Within HSE, cubic LaY(BH4)6 in No. 202 is found to have a computed band gap E_g of 5.99 eV.